Calculated properties

Sm$_{5}$Fe$_{2}$Ga (No. 140) by r²SCAN -> density 7.54 g/cm³, states at Fermi level 0.74 per eV per atom
Rb7K2Pt2C4I5 (C2/m) by r²SCAN+rVV10 -> density 3.89 g/cm³, energy above competing phases 35 meV/atom, cohesive energy 3.79 eV/atom
BaCr$_{2}$RuO$_{6}$ (No. 2) by r²SCAN+U -> density 6.27 g/cm³, energy above competing phases 80 meV/atom, states at Fermi level 0.23 per eV per atom
Sc$_{3}$RhO$_{6}$ (No. 148) by r²SCAN+rVV10 -> density 4.81 g/cm³, energy above competing phases 11 meV/atom, cohesive energy 6.70 eV/atom